DFT results

formula  space group  system  theory  remark  result  experiment
(100)-oriented NiMoSrP2 surface  I-4m2, No. 119  d_slab = 3.9 Å  DFT-PBEsol  -  work function Φ 4.15 eV  -
Au2ScMgSi2  P-6m2, No. 187  -  DFT-PBEsol  -  average DOS within approximately ±0.4 eV of the Fermi level 0.303 states/eV per atom  -
Ir9ZrSc2  P4/mmm, No. 123  neutral missing Ir atom (site 3 of 4), supercell size: 24 atoms  r²SCAN+D3(BJ)+SOC  -  average DOS within approximately ±0.4 eV of the Fermi level 0.850 states/eV per atom  -
(010)-oriented CoPTe surface  P2_1/c, No. 14  d_slab = 5.8 Å  DFT (r2SCAN)  -  VBM depth below vacuum 5.00 eV  -
NiSr2SbO6  Fm-3m, No. 225  -  DFT (r2SCAN)  -  formation energy -2.18 eV atom⁻¹  -
Pd4LaSe2  P4_2/mnm, No. 136  Cl dopant on a Se site, 1 out of 8  TM  doubtful: it includes the strain energy of another functional's geometry  ΔE_sub 1.11 eV  -
Ga2Al5SiP2Sb6  Cm  close pair  r²SCAN+D3(BJ)  -  theoretical max. energy gap near E_F 0.295 eV; theoretical energy gap between occupied and unoccupied states 0.295 eV  -
(10-10)-oriented AuYbSb surface  P6_3mc, No. 186  d_slab = 8.1 Å  SCAN+rVV10  4f levels left out  electron affinity (EA) 4.42 eV  -
(11-20)-oriented TlScGeCl6 surface  P312, No. 149  d_slab = 13.4 Å  HSEsol  -  VBM depth below vacuum 7.41 eV  -
L12 Pd3V  -  Fe dopant on a vanadium site, 1 out of 8  DFT (r2SCAN)  -  unit-cell parameter a 3.879 Å; ⟨d_NN⟩ (dopant site, 12-fold coordination) 2.748 Å; relative change in mean atomic volume -0.095 %  -
AlGa2InSb4  P-42m, No. 111  neutral Al self-interstitial, 32 atoms per supercell, pure elements as reference  r²SCAN+D4  -  E_f 2.59 eV  -
Ti4Zr3HfAs4  Amm2, No. 38  -  DFT (LDA)  doubtful: it includes the strain energy of another functional's geometry  alloy formation enthalpy from the I4/mmm parent compounds ZrTiAs and HfTiAs 0.807 meV atom⁻¹  -
Si4CGe3  Pmm2  P substituting for Si (site 8 of 8), 12.5% P  r²SCAN+SOC  -  average DOS within approximately ±0.4 eV of the Fermi level 0.097 states/eV per atom  -
Ga2BAs3  I-4m2  neutral As-on-B antisite, 54-atom cell  DFT-PBEsol  -  theoretical energy gap between occupied and unoccupied states 0.000 eV  -
ZrHf2Al4C6  R-3m, No. 166  neutral Zr antisite on the Hf site, supercell size: 52 atoms  HISS  doubtful  average DOS within approximately ±0.4 eV of the Fermi level 0.088 states/eV per atom  -
SrSn4  Cmcm  -  DFT (r2SCAN)  -  formation energy -0.29 eV atom⁻¹  -
CuAl5  P4/mmm  (101) surface, 5.4 Å film  SevenNet-0 (machine-learned potential)  -  surface energy γ 0.78 J/m^2  -
PdZrTe4  P-3m1, No. 164  neutral Te antisite on the Zr site, supercell size: 24 atoms  DFT (LDA)  -  average DOS within approximately ±0.4 eV of the Fermi level 0.447 states/eV per atom  -
In4Co  R-3m, No. 166  Ga dopant on an In site (12-fold site), 1 out of 28  DFT (r2SCAN)  -  average DOS within approximately ±0.4 eV of the Fermi level 0.441 states/eV per atom  -
Bi3Ag16Ca4Sb  P-43m, No. 215  -  DFT-PBEsol  doubtful  average DOS within approximately ±0.4 eV of the Fermi level 0.335 states/eV per atom  -
Mg2Zn3O5  Cm  -  PBE0  -  theoretical max. energy gap near E_F 4.036 eV; theoretical energy gap between occupied and unoccupied states 4.036 eV  Zn0.6Mg0.4O (alloy, wurtzite, P63mc): optical gap = 4.35 eV (film, 298 K, direct-gap plot, excitonic edge, barrier layer, optical transmittance)
Al2MoZr3N2  P3m1, No. 156  Hf dopant on a Zr site (site 1 of 3), 1 out of 12  DFT (r2SCAN)  -  average DOS within approximately ±0.4 eV of the Fermi level 0.413 states/eV per atom  -
Ge3Si5C6  Cm, No. 8  neutral Si antisite on the Ge site (next to 2 C), supercell size: 42 atoms  GFN1-xTB (tight binding)  -  average DOS within approximately ±0.4 eV of the Fermi level 0.082 states/eV per atom  -
Pt3IrSi4  Pm, No. 6  Ag dopant on a Pt site (site 3 of 3), 16.7% Ag doping  DFT (r2SCAN)  -  unit-cell parameter a 5.565 Å; b 3.582 Å; cell length c 6.025 Å; ⟨d_NN⟩ (dopant site, 10-fold coordination) 2.693 Å; relative change in mean atomic volume 1.202 %  -
Sc5GeS4  -  film with its surfaces parallel to the (110) planes, ~12 Å thick ({210} of the parent cubic lattice), outermost Sc replaced by Y  DFT (r2SCAN)  -  work function Φ 2.12 eV  -
(101)-oriented Sn2Rh surface  I4/mcm, No. 140  d_slab = 4.2 Å  PET-OMat-S (machine-learned potential)  -  surface energy γ 0.79 J/m^2  -
V4NbZr  F-43m, No. 216  -  vdW-DF-C09  -  average DOS within approximately ±0.4 eV of the Fermi level 1.572 states/eV per atom  -
In2ZnMg5  C2/m, No. 12  -  DFT (r2SCAN)  -  average DOS within approximately ±0.4 eV of the Fermi level 0.357 states/eV per atom  -
Co4Ir  I4/mmm, No. 139  -  hybrid DFT (HSE06)  -  magnetic moment per atom 1.71 μB/atom  -
Mg6Pt5Ag  P2/m  (001) surface, 13.7 Å film  DFT (r2SCAN)  -  mean nearest-neighbor separation 2.696 Å; vertical distance between the film's topmost and bottommost nuclei 11.75 Å; shortest interatomic distance 2.615 Å  -
HfPdIn  P-62m  (10-10) surface, 13.1 Å film  PET-OMAD-S (machine-learned potential)  -  surface energy γ 1.69 J/m^2  -
YNpH4  P4/mmm  -  DFT (LDA)  -  isotropic Poisson ratio (VRH) 0.300; speed of sound (longitudinal, polycrystalline) 4.254 km/s; polycrystalline transverse sound velocity 2.275 km/s; Debye temperature derived from elastic moduli 338.2 K  -